amorphous InGaZnO4, Ga atom (neighbours O at 1.86, 1.89, 1.89, 1.98 and 2.18 Å; nearest metal Zn at 2.91 Å; 4.01 Å from the defect) at interstitial H (charge 0; as H on metal; nearest metals Zn at 1.7 Å, Ga at 2.4 Å, In at 2.7 Å, Zn at 2.8 Å and Ga at 2.9 Å) / LAK on r2SCAN geometries (remark: a learned potential made the glass; the structure isn't a minimum in HSE06; the isotropic part lacks core polarization; this form is never the stable one in HSE06) / isotropic ⁶⁹Ga hyperfine coupling: -30.5 MHz / principal ⁶⁹Ga hyperfine value (smallest in size): -27.9 MHz / principal ⁶⁹Ga hyperfine value (middle in size): -31.7 MHz / principal ⁶⁹Ga hyperfine value (largest in size): -32.1 MHz
aqueous [Pb(C3H4N2)(H2O)5]²⁺, pentagonal pyramidal, singlet, ligand bound by 1 ring N, protonated at ring N; ligand, in any protonation state: pyrazole / B3LYP-D4/C-PCM with 12 explicit outer waters / mean bond length from Pb to the ligand's ring N: 2.469 Å / mean bond length from Pb to water: 2.696 Å / number of hydrogen bonds donated to the outer waters: 10 / number of hydrogen bonds accepted from the outer waters: 4
the aqueous conversion of [In(C2H3O2)(H2O)5]²⁺ (octahedral, singlet, ligand bound by 1 carboxyl O) to [In(C2H3O2)(H2O)4]²⁺ (octahedral, singlet, ligand bound by 2 carboxyl O), balanced by liquid water; ligand, in any protonation state: acetate / ωB97M-V/SMD//B3LYP-D4 with no outer waters (remark: not checked against measurements) / standard Gibbs energy change at 25 °C: 9.0 kJ/mol
thermal ALD of CoAl on Al/Co-terminated CoAl(110) using Co(acac)2 followed by AlH(CH$_3$)$_2$, doses: 10 Pa for 2 s then 100 Pa for 10 s, with 5 s purges, acac: acetylacetonate / a mean-field microkinetic model on r2SCAN+rVV10//rev-vdW-DF2 (worse than guessing on published processes) (remark: this model missed its lab check; the model has no sink for the precursor's carbon, so any that stays limits growth; the precursor may be bound too weakly, as this method favours another spin; the slab's lower magnetic state isn't used; no growth of CoAl, with solid C favoured; that may be false, as this functional puts deposition too far uphill) / net Al growth per cycle (100 °C): 0.00 atoms/nm² / net Co growth per cycle (100 °C): 0.00 atoms/nm²
Si–H bond scission by OH⁻(aq) in the Si(OSiH$_3$)$_3$–H cluster representing the native oxide of Si, associative pathway, 3 additional explicit waters, etchant concentration 1 mol/L / ωB97M-V/C-PCM//B3LYP-D4 (remark: this method missed its lab check) / Gibbs energy of the product complex relative to the separated reactants (25 °C): -106.6 kJ/mol
bcc Mo(110)/C49 ZrSi$_2$(001) interface, sequence from the lowest layer up, 12:3 near-coincidence of surface cells, strains within 1.9%, 17° rotation between one crystal's close-packed rows and the next's / PBEsol + Landauer transport (remark: the same calculation in r2SCAN missed its lab check on sharp joins of pure metals; an idealized interface; may not be converged) / specific resistance: 3.17 fΩ m² / mean electron reflection probability (incident from the lower Mo): 83.1 % / mean electron reflection probability (incident from the upper ZrSi2): 46.9 % / Landauer conductance per area: 0.2047 ×10¹⁵ S/m²
Bi-doped Si$_3$Ge (P-4m2, 6.25% of Ge sites substituted, 7.5×10²⁰ cm⁻³), chemically ordered alloy, periodic neutral impurities, r2SCAN lattice of the undoped host / DFT-r2SCAN (remark: not checked against measurements) / change from spin-orbit coupling in the Fermi level's depth in the band (undoped host with as many electrons in rigid bands): 0.000 eV
La-Nb co-doped m-ZrO$_2$ (P21/c), 12.5 cat% La and 12.5 cat% Nb, stress-free, Zr$_{24}$La$_4$Nb$_4$O$_{64}$ SQS supercell, one configuration / DFT-PBEsol / mean static permittivity (at fixed strain): 24.3 / lowest principal static permittivity (at fixed strain): 19.0 / middle principal static permittivity (at fixed strain): 25.5 / highest principal static permittivity (at fixed strain): 28.4
O atom loss from gaseous TaOCl$_3$ to form TaCl$_3$ / PBE0-D3(BJ)//ωB97X-D3(BJ) (remark: not checked against measurements; a ground state's spin is unsure) / bond dissociation energy at 0 K: 7.99 eV
SiH$_2$N(CH$_3$)$_2$ adsorbed on C54-TiSi$_2$(111) with Si termination / optB88-vdW//rev-vdW-DF2 (remark: the same calculation in rev-vdW-DF2 missed its lab check) / formation energy (against CH4(g), NH3(g), SiH4(g) and H2(g)): 0.36 eV
anation of aqueous [WF$_6$(H$_2$O)] by F⁻ to give [WF$_7$]⁻ and H$_2$O / ωB97M-V/SMD//B3LYP-D4 with 12 explicit outer waters plus a DLPNO-CCSD(T) correction found without them (remark: the same calculation in ωB97M-V/SMD missed its lab check; the method's mean absolute error on like measurements is 2.3 log units; a species often fell apart among outer waters) / log10 of the binding constant at 25 °C: 5.9
amorphous SiO$_2$ with 4.1 OH per 100 Å² of surface, reaction O-H* + Hf(MeCp)2Me(OMe) → O-Hf(MeCp)2(OMe)* + CH4 (Hf(MeCp)2Me(OMe) = methoxo(methyl)bis(methylcyclopentadienyl)hafnium) at a full inhibitor layer of bis(dimethylamino)dimethylsilane (bound by SiMe2(NMe2)2 + H* → SiC4H12N* + C2H7N; 2.1 per nm²), less one molecule per cell,, supercell area of 1.45 nm² / rev-vdW-DF2//r2SCAN+rVV10 (remark: not checked against measurements; one patch of a glass that a learned potential made; the reference layer relaxed to a lower form; the slab has a lower form) / transition-state energy (relative to the separated reactants): 0.37 eV / activation barrier (from the adsorbed state): 1.23 eV / shift of the transition-state energy by the inhibitor (inhibited less uninhibited surface, each at its best site): 1.09 eV / reaction energy (from the separated reactants to the adsorbed products): -2.03 eV / reaction energy (from the separated reactants to the separated products): -1.91 eV
diamond cubic Si (Fd-3m), interstitial Fe next to interstitial H, net spin 2 μB at charge +1 and 3 μB at charge 0, in a metastable form at charge 0 / HISS (remark: one vibration describes it poorly; such values missed their lab check) / Huang Rhys factor (charge +1, from the geometry of charge 0): 11 / effective phonon energy (charge +1, along the +1/0 configuration coordinate): 41 meV / Huang Rhys factor (charge 0, from the geometry of charge +1): 17 / effective phonon energy (charge 0, along the +1/0 configuration coordinate): 31 meV / emission width at 0 K (hole capture at charge 0): 0.13 eV
gas-phase dissociation RhCp(CO)(NCMe) → Rh(CO)(NCMe) + Cp, NCMe: acetonitrile / r2SCAN-D4//ωB97X-D3(BJ) (remark: not checked against measurements) / bond dissociation energy at 0 K: 3.08 eV
a Si dangling bond (backed by three C) near the interface of SiO2 on the polar faces of 4H-SiC (model 3), 0.6 Å into the 4H-SiC from interface 1, the Si face, (0001), of 4H-SiC against SiO2, total charge 0, reaction: Si• + H2 → Si-H + H / LC-ωPBE (remark: one path at one site in one model; the released atom ends up bonded, not free; the same calculation in HSE06 missed its lab check) / reverse barrier: 2.74 eV
gas-phase DEA pathway from CF$_3$OCH$_3$ to the fragment anion OCH$_3$⁻ and its neutral counterpart CF$_3$, parent molecule: methyl trifluoromethyl ether / PBE0-D3(BJ)//ωB97X-D3(BJ) (remark: not checked against measurements) / thermochemical threshold energy at 0 K: 2.83 eV
an O vacancy in amorphous In-Zn oxide (In:Zn = 5:1), 174-atom sample no. 7, Fermi level at the conduction band minimum, against ½O2 / DFT-HSE06 (remark: a learned potential made the glass; not checked against measurements; the highest saddle's energy is only estimated; corrected for the glass's own relaxation) / lowest formation energy plus long-range migration barrier (charge +2): 1.71 eV
SiHBr⁻ + F dissociation channel of electron attachment to an isolated SiHFBr molecule / r2SCAN-D4//ωB97X-D3(BJ) (remark: not checked against measurements) / thermochemical threshold energy at 0 K: 3.85 eV
amorphous HfO$_2$ with 6.7 OH per 100 Å² of surface, reaction C5H7O2* + H* → Hacac at a full inhibitor layer of acetylacetone (enol) (bound by Hacac + OH* → C5H7O2* + H2O; 3.3 per nm²), supercell area of 1.19 nm² / transition-state theory on rev-vdW-DF2//r2SCAN+rVV10 (remark: r2SCAN+rVV10 missed its lab check on layers' densities and losses; one patch of a glass that a learned potential made; the loss may only thin the layer) / log10 of the net rate per site in s⁻¹, ignoring competing reactions (150 °C): -6.1 / log10 of the net rate per site in s⁻¹, ignoring competing reactions (250 °C): -1.2 / log10 of the net rate per site in s⁻¹, ignoring competing reactions (350 °C): 2.0 / log10 of the net rate per site in s⁻¹, ignoring competing reactions (450 °C): 4.0
Ba2N (R-3m), r2SCAN structure / DFT-HSE06 (remark: without dispersion, so weakly bound layers or chains may lie too far apart) / ballistic conductance per area (across the (0001) plane): 0.0387 ×10¹⁵ S/m² / ballistic conductance per area (across the (10-10) plane): 0.215 ×10¹⁵ S/m² / ballistic conductance per area (across the (11-20) plane): 0.223 ×10¹⁵ S/m² / ballistic conductance per area (across the (10-11) plane): 0.213 ×10¹⁵ S/m²
CH$_3$CCHC on a ScSi(010) surface terminated by both Sc and Si atoms (indexed with c < a < b) / RPBE//rev-vdW-DF2 (remark: the same calculation in rev-vdW-DF2 missed its lab check) / formation energy (against CH4(g) and H2(g)): 5.17 eV
gas-phase dissociative ionization e⁻ + RhCp(NMe3) → RhCp⁺ + NMe3 + 2 e⁻ / B2GP-PLYP-D3(BJ)//ωB97X-D3(BJ) (remark: not checked against measurements) / thermochemical threshold energy at 0 K: 7.69 eV
vacuum-separated ZrO$_2$ (101) slab containing 10 cation planes and constructed from the tetragonal structure (space group P42/nmc), clean slab, indexed to a 3.6 × 3.6 × 5.2 Å bulk cell / r2SCAN on r2SCAN+rVV10 geometries (remark: not checked against measurements) / surface energy (mean of both faces): 1.24 J/m2 / energy relative to the bulk monoclinic (P21/c) phase: 255.3 meV per cation / energy of the crystal that it was cut from relative to the bulk monoclinic (P21/c) phase: 79.8 meV per cation / magnitude of the difference between its faces' vacuum levels: 0.00 eV
polar orthorhombic (Pca21) ZrO2 with Be on 3.12% of the cation sites and compensating vacancies on 1.56% of the O sites, (001) film at 0% biaxial strain, one quasi-random Zr31BeO63 cell / DFT-PBEsol (remark: not checked against measurements) / lattice constant a: 5.253 Å / lattice constant b: 5.069 Å / lattice constant c: 5.066 Å
adsorbed CNH$_2$ on Ru(0001) / r2SCAN+rVV10//rev-vdW-DF2 (remark: the same calculation in rev-vdW-DF2 missed its lab check) / formation energy (against CH4(g), NH3(g) and H2(g)): 0.50 eV
A15 Nb3Al (Pm-3n), r2SCAN structure / r2SCAN+SOC + Boltzmann transport with a constant mean free path (remark: the same calculation in r2SCAN missed its lab check; the lattice has imaginary phonons at 295 K in one or more functionals) / ordinary weak-field Hall coefficient at 295 K (negative if electron-like): -1.61 ×10⁻¹⁰ m³/C
Ti2CN (I41/amd), Mo migration by the interstitial mechanism, an ordered alloy / PBEsol on r2SCAN geometries (remark: not checked against measurements) / migration barrier (within the (001) plane): 1.12 eV / migration barrier (in all three dimensions): 1.24 eV / solution energy at the highest saddle (against bulk Mo): 10.85 eV
S on the Ni site at the (011) twin boundary in MnP-type NiSi, areal solute density 1.51 atoms/nm² / r2SCAN + Landauer transport (remark: this method missed its lab check on pure metals' clean boundaries; may not be converged) / specific resistance added to the clean boundary's: 0.35 fΩ m² / specific resistance: 2.18 fΩ m² / mean electron reflection probability: 55.1 % / Landauer conductance per area: 0.2526 ×10¹⁵ S/m²
the gas-phase reaction Ga(OMe)3 + NH3 → Ga(NH2)(OMe)2 + MeOH / PBE0-D3(BJ) (remark: not checked against measurements) / reaction enthalpy at 298 K: 10.9 kJ/mol / reaction entropy at 298 K and 1 bar: 18 J/(mol K)
Pd$_2$Tl (Pnma), r²SCAN geometry, b < a < c setting / HSE06 + Boltzmann transport with a constant mean free path (remark: not checked against measurements) / transverse orbital magnetoresistance Δρ/ρ (averaged over three axes, with field times mean free path at 100 T nm): 2.3 % / transverse orbital magnetoresistance Δρ/ρ (averaged over three axes, with field times mean free path at 1000 T nm): 51 % / longitudinal orbital magnetoresistance Δρ/ρ (averaged over three axes, with field times mean free path at 100 T nm): 1.6 % / longitudinal orbital magnetoresistance Δρ/ρ (averaged over three axes, with field times mean free path at 1000 T nm): 31 %
isolated neutral C–Co diatomic system, lowest electronic state found, head-on collision, vs. center-of-mass energy / scalar-relativistic LDA (remark: not checked against measurements) / distance of closest approach (at 1000 eV): 0.3374 Å / distance of closest approach (at 3000 eV): 0.2095 Å
Ir (Fm-3m), in tension along [111], other stresses relaxed / DFT-r2SCAN / Young's modulus (at small strain): 670 GPa